## monoclinic As2GaIn5Sb4 (Pm), +1% axial strain in the [010] direction
PET-OMAD-S (machine-learned potential) results
remark: doubtful: this method may have relaxed the cell to another structure than the given one
volume: 25.1 Å³/atom

## tetragonal CuPd5 (P4/mmm)
PET-OMAD-S (machine-learned potential) results
volume: 14.0 Å³/atom

## Ruddlesden-Popper Sr2TiO4 (I4/mmm), +0.5% biaxial strain in the (001) plane
vdW-DF-cx results
remark: doubtful: the differences between the cells may be largely numerical noise or rounding
electron effective mass: 0.60 m_e

## monoclinic ordered Sn0.5Ge0.5Se (C2/m), -2% axial strain in the [0001] direction
r2SCAN meta-GGA results
energy relative to the unstrained cell: 2.111 meV/atom
uniaxial stress, positive in tension: -1.306 GPa